{"compound": "Nb₃Mo₂CrC₅N", "space_group": "Cm", "method": "HSE06 hybrid DFT", "remark": "not the ground state; doubtful: the cell isn't fully relaxed", "formation energy per atom [eV per atom]": -0.14}
{"compound": "TiSiGe", "space_group": "P2/c", "method": "DFT (PBEsol)", "formation energy per atom [eV per atom]": -0.58}